Calculated properties

We ran RPBE on niobium on the cobalt site at the prism-plane a-type edge dislocation in hexagonal cobalt (Co) (space group No. 194) (dislocation with 1/3⟨11-20⟩ Burgers vector on the (1-100) slip plane, line sense along [0001], supercell length 8.2 Å per defect along the line) and found that its dNN(Nb) in the bulk is 2.57 Å, its Lowdin charge of Nb, bulk is -0.14 e and its m_Hirshfeld(Nb) in the bulk is 0.62 Bohr magnetons.
We ran r2SCAN on Nb on Si's site at the Si core of the Lomer edge dislocation in SiC (space group F-43m) (Burgers vector 1/2⟨110⟩, line along ⟨110⟩, glide plane (001), core structure: 5/7 ring, one defect per 12.3 Å of line) (remark: the crystal between the cell's cores is strongly sheared) and found that its nearest-neighbor distance of Nb in bulk, q = +1 is 2.02 Å and its Lowdin charge of Nb, bulk defect in charge state +1 is 1.21 e.